DFT results

* RbY2CuS4 (Cmcm): r2SCAN electron effective mass along a 0.33 mₑ, electron effective mass along the b axis 1.0 mₑ, c-axis electron effective mass 2.3 mₑ
* MnSr2F6 (P42/mnm): r²SCAN+U effective mass of electrons in the (001) plane 0.56 mₑ, c-axis electron effective mass 0.57 mₑ
* Ti2BaTeO8 (C2/m): r2SCAN electron effective mass along the b axis 1.4 mₑ, effective electron mass at 5° to the a* axis 20 mₑ
* CrAl2Ac3O9 (P-3m1): r²SCAN+U effective mass of electrons in the (001) plane 2.1 mₑ, c-axis electron effective mass 3.2 mₑ
* Rb2CaH2Cl2 (I4/mmm): r²SCAN+rVV10 effective mass of electrons in the (001) plane 0.70 mₑ
* NbCs3Se4 (Pnma): r²SCAN+rVV10 electron effective mass along a 1.6 mₑ, c-axis electron effective mass 2.6 mₑ, electron effective mass along the b axis 3.3 mₑ
* Ag2PdS2O8 (P-1): r2SCAN electron mass 18° off the [110] direction 4.0 mₑ, electron mass 2° off the [1−10] direction 7.7 mₑ, out-of-plane (⊥ ab) electron effective mass m* 41 mₑ
* NbMnF6 (P-1): r²SCAN+U electron effective mass at 35° from the normal to the ab plane 30 mₑ, m_e* at 30° from c 45 mₑ
* MnH2S2O8 (P21/c): r²SCAN+U electron effective mass along the b axis 0.55 mₑ, effective electron mass at 2° to the a* axis 0.58 mₑ, m_e* at 2° from c 0.60 mₑ
* MoScO2 (C2/c): r²SCAN+U c-axis electron effective mass 0.083 mₑ, electron effective mass along the b axis 0.25 mₑ, m_e* (⊥ bc) 18 mₑ
* Cu2EuSiS4 (I-42m): r2SCAN effective mass of electrons in the (001) plane 0.55 mₑ, c-axis electron effective mass 0.46 mₑ
* InIrBr6 (C2): r²SCAN+rVV10 electron mass 6° off the [101] direction 0.88 mₑ, electron effective mass along the b axis 3.2 mₑ, electron mass 5° off the [10−1] direction 11 mₑ